Simulation summary

Cd1 Mg1 S1 Se1 (space group P4/mmm) was studied in RPA@r2SCAN, where its ΔH_f equals -1.15 eV per atom.